HfCo4Au in F-43m by DFT (r2SCAN) → states at the Fermi level 1.03 per eV per atom
LaPdPtZn2 in Imm2 by DFT (r2SCAN) → states at the Fermi level 0.48 per eV per atom
LaZn2Al3 in C2/m by DFT (r2SCAN) → states at the Fermi level 0.30 per eV per atom
Ti6FeSi2 in P-62m by DFT (r2SCAN) → states at the Fermi level 0.79 per eV per atom
NbNiGa in P6_3/mmc by DFT (r2SCAN) → states at the Fermi level 0.81 per eV per atom
La4CoBi in C2/c by DFT (r2SCAN) → states at the Fermi level 0.72 per eV per atom
Ca2PtIn in P4/mmm by DFT (r2SCAN) → states at the Fermi level 0.46 per eV per atom
MgPd6Al8 in R-3 by DFT (r2SCAN) → states at the Fermi level 0.24 per eV per atom
CaCu5Al2 in Immm by DFT (r2SCAN) → states at the Fermi level 0.38 per eV per atom
Sc4Ag3In2 in C2/m by DFT (r2SCAN) → states at the Fermi level 0.57 per eV per atom
RhPd2Pt2 in C2/m by DFT (r2SCAN) → states at the Fermi level 1.23 per eV per atom
ScZrAl in I4mm by DFT (r2SCAN) → states at the Fermi level 0.69 per eV per atom